Computed values

ωB97M-V//ωB97X-D3(BJ) predicts that the reaction (CH2SiH3)2(g) → SiH3CHCH2SiH3(g) + H(g) (parent molecule: 1,4-disilabutane) (remark: not checked against measurements) has a bond dissociation energy at 0 K of 4.01 eV. PBE0-D3(BJ)//ωB97X-D3(BJ) predicts that the gas-phase dissociation ZnCpCl → ZnCp + Cl (remark: not checked against measurements) has a bond dissociation energy at 0 K of 4.32 eV.